Simulation summary

Q: What does r²SCAN give for Ga₄As₂O₉ (Pmc2₁, no. 26)?
A: The B0 is 118 GPa.

Q: What does r²SCAN give for Y₂Ba₂O₅ (C2/m, no. 12)?
A: The B0 is 107 GPa.

Q: What does r²SCAN give for HfMg₄O₆ (C2, no. 5)?
A: The B0 is 140 GPa.

Q: What does r²SCAN give for BiRh2Te3 (P21/m)?
A: The B0 is 75 GPa.

Q: What does r²SCAN give for AgY₃O₆ (P-1, no. 2)?
A: The B0 is 149 GPa.

Q: What does r²SCAN give for Al₃Sr (Cmcm, no. 63)?
A: The B0 is 51 GPa.

Task: estimate the r²SCAN result for TiAg₄SiS₆ (P3, no. 143).
Answer: B0 74 GPa

Q: What does r2SCAN+rVV10 give for Cd₂MgTe₃ (Cc, no. 9)?
A: The B0 is 41 GPa.

Q: What does r²SCAN give for NaAuIn3Pb (Cmcm)?
A: The B0 is 46 GPa.

Task: estimate the r2SCAN+U result for YBi11W4Te4O42 (P1).
Answer: B0 91 GPa

Q: What does r²SCAN give for SnTaHfSc₃B₈Sb (P3m1, no. 156)?
A: The B0 is 139 GPa.

Q: What does r²SCAN give for Sc6Ni12Pt4Si7 (F-43m)?
A: The B0 is 181 GPa.

Q: What does r²SCAN give for AlAc₂P₃ (Pnma, no. 62)?
A: The B0 is 70 GPa.

Task: estimate the r²SCAN result for Cu₆Cs₂P₅ (I4/mmm, no. 139).
Answer: B0 48 GPa

Q: What does r2SCAN+rVV10 give for PbLu4Se3 (Pm-3m)?
A: The B0 is 82 GPa.

Task: estimate the r2SCAN+rVV10 result for GaSiAs (Cmc2₁, no. 36).
Answer: B0 80 GPa